Calculated properties

O vacancy near the o-Hf0.5Zr0.5O2(100)/a-SiO2 interface, 1.9 Å into the amorphous SiO2 from interface 1, at a site bonded to 2 Si, Fermi level at the VBM of orthorhombic Hf0.5Zr0.5O2, against O2 molecules by r2SCAN (remark: one site in one model; the defect moves or rebonds away from this site; a nearby site is lower; a lower state of another sort isn't counted; not converged with the cell's size; not checked against measurements) → formation energy of the defect with charge q = +2 2.27 eV
the reaction CH3CH2CH3* → CH3CH2CH2* + H* on Ni/Si-terminated NiSi(111) by RPBE//rev-vdW-DF2 → E_TS relative to the gas-phase reactant 1.48 eV
interstitially dissolved carbon at the asymmetric 86° boundary between (8 -9 1 5) and (4 -3 -1 -15) facing planes in hcp ruthenium, site ranked 3 of 84 from the most stable by a learned potential, 0.97 solute atoms per nm² by PBEsol (remark: not checked against measurements) → segregation energy relative to the most stable bulk Ru site (negative = bound) -1.50 eV
the gas-phase reaction AlH2(N(CH3)2) → AlH3 + CH3NCH2 by RPBE//PBE0-D3(BJ) (remark: the same calculation in ωB97M-V missed its lab check on main-group barriers; the saddle lies below the separated products) → one-step enthalpy of activation, 298 K 138.9 kJ mol⁻¹
quartz (silicon(IV) oxide) (P3_221, no. 154), O vacancy defect neighboring Al on the Si site (VO–AlSi), charge 0, spin 1/2, about C1 symmetry, nucleus: O with 1 Si at 1.59 Å and 1 Al at 1.67 Å, 3.9 Å from the atom with the most spin by HSE06 (remark: this charge is never the stable one) → ¹⁷O principal hyperfine coupling constant (smallest in magnitude) -9.55 MHz, ¹⁷O A-tensor eigenvalue of intermediate magnitude -9.60 MHz, oxygen-17 hyperfine interaction tensor eigenvalue farthest from zero -19.6 MHz, core correction A_1c to the ¹⁷O Fermi-contact hyperfine coupling 2.39 MHz
In-Zn-O in the amorphous phase (In:Zn at. ratio 1:2), Zn atom (bonded to 4 O; 2.51 Å from the defect) at an O vacancy holding two H (charge +2; as one H on metal and a hydroxyl; the missing O was bonded to 2 In and 2 Zn; nearest metals Zn at 1.9 Å, In at 2.0 Å, In at 2.3 Å, Zn at 3.0 Å and Zn at 3.5 Å) by r2SCAN (remark: not checked against measurements; a learned potential made the glass; without the cell's charged background, about 0.2 eV higher per unit of positive charge; with the core hole its sign may differ) → Zn 1s binding energy shift in the initial-state approximation, relative to the Zn mean in the pristine film 0.10 eV, initial-state Zn 1s core-level binding energy shift relative to the same atom in the defect-free structure 0.28 eV
the gas-phase dissociation Rh(allyl)3 → Rh(allyl)2 + allyl by ωB97M-V//ωB97X-D3(BJ) (remark: not checked against measurements) → dissociation energy at 0 K 2.03 eV
unimolecular decomposition of ZrCl3(NCO)(g) to ZrCl2(NCO)(g) and Cl(g) by r2SCAN-D4//ωB97X-D3(BJ) (remark: not checked against measurements) → dissociation energy at 0 K 4.99 eV
model 2 of the SiO2/Si(001) interface, O atom (bonded to 2 Si at 1.63 to 1.66 Å with an angle of 141°; 2.9 Å from the defect's centre; 0.7 Å into the Si from the interface) at interstitial H (charge 0; spin moment 1 μB; 0.1 Å into the Si from the interface) in a stack by PBEsol ΔSCF on HSE06 geometries (remark: atoms' shifts narrowly missed their lab check; one small model of the interface) → O 1s initial-state shift referenced to the same atom without the defect 0.04 eV, final-state (screening) contribution to the O 1s binding energy shift relative to the same atom in the defect-free structure -0.02 eV
isolated system of two neutral barium atoms, lowest electronic state found, head-on collision, by centre-of-mass energy by scalar-relativistic LDA (remark: not checked against measurements) → minimum interatomic separation R_min in a collision at 1000 eV 0.751 Å, minimum interatomic separation R_min in a collision at 3000 eV 0.538 Å
absorbed moisture (a single H2O, molecular or as two -OH groups) in amorphous indium-gallium-zinc oxide with a metal atom ratio of 1:2:1, at a site beside a void where it rests at charge 0 as two hydroxyls, with O bonded to Ga at 1.88 Å, In at 2.18 Å, and O bonded to Ga at 1.90 Å, In at 2.33 Å by HSE06 (remark: a learned potential made the glass; not checked against measurements, and a related check on crystals missed; one site in one model) → energy difference ΔE (two hydroxyls minus intact molecule) -0.60 eV
Hf–O bond cleavage in Hf(OH)2F-OHf(OH)3 (a cluster model of HfO2) by H2O2 in aqueous solution with the reagent's O–O bond left intact, 3 further explicit waters, etchant at 1 mol/L, a path on which the metal first binds the new group by LC-ωPBE-D3(BJ)/SMD//B3LYP-D4 (remark: this method missed its lab check; in ωB97M-V/SMD it lies below a neighboring minimum, so is no barrier from that side; includes the metal's uptake of water; the metal may hold too few waters; forms with a further bridge, which can be much lower, were left out) → ΔG(separated reactants → TS2) at 25 °C (H transfer) -82.0 kJ mol⁻¹, Gibbs energy of the fourth transition state relative to the separated reactants (Hf-O forms and H transfer, 25 °C) -63.2 kJ/mol
amorphous form of InGaZnO4, O atom (bonded to 2 In, 1 Ga and 1 Zn; 3.65 Å from the defect) at interstitial H (charge -1; as a hydroxyl; nearest metals Zn at 2.4 Å, Ga at 2.7 Å, In at 2.8 Å, In at 2.9 Å and Zn at 3.3 Å) by r2SCAN (remark: not checked against measurements; a learned potential made the glass; metals trap two of the electrons, and in HSE06 such forms are almost never as stable as charge +1; includes a lasting rearrangement of the glass; without the cell's charged background, about 0.2 eV higher per unit of positive charge; with the core hole its sign may differ) → O 1s binding energy shift in the initial-state approximation, relative to the O mean in the pristine film 0.45 eV, initial-state O 1s core-level binding energy shift relative to the same atom in the defect-free structure 0.10 eV
single Ru atom on unsupported monolayer hexagonal BN with one B vacancy at 4% equibiaxial tensile strain by HSE06+rVV10 on r2SCAN+rVV10 geometries (remark: the same calculation in r2SCAN+rVV10 missed its lab check) → adsorption energy at the most stable site, relative to the isolated atom (positive = bound) 8.86 eV, energy at the penetration transition state, referenced to the free atom -7.75 eV, energy relative to an adatom on the pristine sheet at its deepest site -7.70 eV, energy change from an adatom on the pristine sheet to the transition state for crossing the sheet -6.58 eV
single Au atom on freestanding 1H-TaS2 monolayer with an S divacancy formed by removing the top and bottom S atoms of one column, where it lands by rev-vdW-DF2 → net Bader charge of Au -0.56 e, Hirshfeld magnetic moment of Au 0.00 Bohr magnetons, total magnetization 0 Bohr magnetons, shortest Au-Ta distance 2.70 Å
bare Cu(111) surface, reaction Hf(NMe2)4 → Hf(NMe2)3* + NMe2* (Hf(NMe2)4 = tetrakis(dimethylamido)hafnium) at a full inhibitor layer of diethyl sulfide (bound by Et2S → C4H9S* + ½ H2; 2.7 per nm²), 1.48 nm² cell by rev-vdW-DF2//r2SCAN+rVV10 (remark: not checked against measurements; a product has no bond to the surface, and might desorb; the inhibitors move aside, over an unknown barrier) → reaction energy with the products still adsorbed, referenced to the separated reactants 0.38 eV